{"compound": "K2NiF4-type barium orthostannate", "system": "temperature: 300, mass of: Sn, mass: 300.0", "method": "Boltzmann equation in r²SCAN, with Sn's mass set to 300", "Tr(κph)/3 at T = 300 K from the phonon Boltzmann equation at the r2SCAN level, with one atomic species assigned a different mass [W/m-K]": 6.20, "maximum directional κL at 300 K from the r2SCAN phonon Boltzmann transport equation with one element's mass modified [W/m-K]": 7.02, "smallest principal component of the lattice thermal conductivity tensor at 300 K from the Boltzmann transport equation with r²SCAN and a modified mass for one element [W/m-K]": 4.55, "ratio of maximum to minimum directional lattice thermal conductivity at 300 K from the Boltzmann transport equation with r2SCAN and an altered atomic mass for one element": 1.54, "direction-averaged κL at 300 K without isotope scattering (r2SCAN phonon BTE, modified atomic mass for one element) [W/m-K]": 6.25, "mean relative phonon linewidth at 300 K (BTE, r2SCAN, one element's mass changed) [%]": 2.31}
{"compound": "Ba2SbBr", "space_group": "R-3m, #166", "system": "temperature: 300, mass of: Ba, mass: 87.6", "method": "Boltzmann equation in r²SCAN+rVV10, with Ba's mass set to 87.6", "Tr(κph)/3 at T = 300 K from the phonon Boltzmann equation at the r2SCAN level, with one atomic species assigned a different mass [W/m-K]": 1.50, "maximum directional κL at 300 K from the r2SCAN phonon Boltzmann transport equation with one element's mass modified [W/m-K]": 1.71, "smallest principal component of the lattice thermal conductivity tensor at 300 K from the Boltzmann transport equation with r²SCAN and a modified mass for one element [W/m-K]": 1.07, "ratio of maximum to minimum directional lattice thermal conductivity at 300 K from the Boltzmann transport equation with r2SCAN and an altered atomic mass for one element": 1.60, "direction-averaged κL at 300 K without isotope scattering (r2SCAN phonon BTE, modified atomic mass for one element) [W/m-K]": 1.50, "mean relative phonon linewidth at 300 K (BTE, r2SCAN, one element's mass changed) [%]": 3.00}
{"compound": "monoclinic wolframite scandium niobate", "system": "temperature: 300, mass of: Nb, mass: 45.0", "method": "Boltzmann equation in r²SCAN, with Nb's mass set to 45", "Tr(κph)/3 at T = 300 K from the phonon Boltzmann equation at the r2SCAN level, with one atomic species assigned a different mass [W/m-K]": 9.18, "maximum directional κL at 300 K from the r2SCAN phonon Boltzmann transport equation with one element's mass modified [W/m-K]": 11.38, "smallest principal component of the lattice thermal conductivity tensor at 300 K from the Boltzmann transport equation with r²SCAN and a modified mass for one element [W/m-K]": 6.57, "ratio of maximum to minimum directional lattice thermal conductivity at 300 K from the Boltzmann transport equation with r2SCAN and an altered atomic mass for one element": 1.73, "direction-averaged κL at 300 K without isotope scattering (r2SCAN phonon BTE, modified atomic mass for one element) [W/m-K]": 9.19, "mean relative phonon linewidth at 300 K (BTE, r2SCAN, one element's mass changed) [%]": 1.76}
{"compound": "LiBa2AlGe2", "space_group": "Ibam, #72", "system": "temperature: 300, mass of: Ba, mass: 39.1", "method": "Boltzmann equation in r²SCAN+rVV10, with Ba's mass set to 39.1", "remark": "without scattering by electrons; metallic, and in good metals electrons carry most of the heat; the lattice part leaves out scattering by electrons, so may be too high", "Tr(κph)/3 at T = 300 K from the phonon Boltzmann equation at the r2SCAN level, with one atomic species assigned a different mass [W/m-K]": 3.42, "maximum directional κL at 300 K from the r2SCAN phonon Boltzmann transport equation with one element's mass modified [W/m-K]": 4.58, "smallest principal component of the lattice thermal conductivity tensor at 300 K from the Boltzmann transport equation with r²SCAN and a modified mass for one element [W/m-K]": 2.01, "ratio of maximum to minimum directional lattice thermal conductivity at 300 K from the Boltzmann transport equation with r2SCAN and an altered atomic mass for one element": 2.28, "direction-averaged κL at 300 K without isotope scattering (r2SCAN phonon BTE, modified atomic mass for one element) [W/m-K]": 3.51, "a-axis lattice thermal conductivity κ_lat at 300 K with mass substitution on one element (r2SCAN, phonon BTE) [W/m-K]": 3.67}